compound  symmetry  system  theory  result
Ti3Mo3C4Si2  P3m1  -  PET-OMAD-S (machine-learned potential)  isotropic shear modulus μ (Hill approximation) 114.2 GPa; E$_{VRH}$ 290.0 GPa; C$_{11}$ 323.5 GPa; C$_{12}$ 124.0 GPa; C$_{13}$ 166.8 GPa; C$_{33}$ 329.7 GPa
rutile-type ZrO2  P42/mnm  neutral Zr vacancy, 24-atom cell  r²SCAN+rVV10  total magnetization of the cell 4 Bohr magnetons; max. atomic spin moment m$_s$ 1.058 Bohr magnetons